Simulation summary

With r2SCAN+rVV10, we obtain for O$_{6}$PbTa$_{2}$ (Amm2) a net moment of 0.00 μB per atom.
Calculations on the (010) face of SbZr (Cmcm) with DFT (r2SCAN) yield a surface energy of 0.91 J/m².
With DFT (r2SCAN), we obtain for ThURhPt3 (P-4m2) an energy of formation of -1.06 eV per atom.
With DFT (r2SCAN), we obtain for K$_{4}$O$_{4}$Si (C2/c) a calculated band gap of 3.61 eV.
Calculations on the (110) face of AlRuSc$_{2}$ (Fm-3m) with r2SCAN+rVV10 yield a work function of 3.87 eV.
With r2SCAN+rVV10, we obtain for AlAs$_{4}$GaSr$_{3}$ (C2) a volume of 26.7 Å³ per atom.
Calculations on the (112) face of CuGa$_{3}$La (I4mm) with RPBE yield a barrier to splitting gaseous H2 in RPBE of 0.69 eV, a transition-state energy for splitting H2 in RPBE of 0.69 eV and an energy of H2's fragments side by side in RPBE of -0.13 eV.
With DFT (r2SCAN), we obtain for the (110) face of B$_{3}$RhS$_{3}$ (Cm) (remark: may be polar) a surface energy of 1.08 J/m².
With r2SCAN+U, scaled to measurement, we obtain for Ba2ZnCl6 (Pc) an energy of Mn²⁺'s emission from r2SCAN+U of 1.85 eV.
Calculations on Na3TaTe4 (P-43m) with r2SCAN+rVV10 yield a volume of 52.0 Å³ per atom.
With DFT (r2SCAN), we obtain for ZrAsS (Immm) an energy of formation of -1.42 eV per atom.
Calculations on CuGaRh$_{2}$ (Fm-3m) with DFT (r2SCAN) yield a volume of 13.1 Å³ per atom.